Calculated properties

With MACE-MPA-0 (machine-learned potential), we obtain for tetragonal Ti2NiZn5 (space group I4/mmm) a mean atomic volume of 14.4 Å^3/atom.
With GGA-PBEsol, we obtain for an arsenic-on-oxygen substitution (4-fold site) in bridgmanite (MgSiO3) (space group Pnma) (1/24 substitution) a net spin magnetic moment per cell of 1 μ_B and a maximum spin magnetic moment on a single atom of 0.316 μ_B.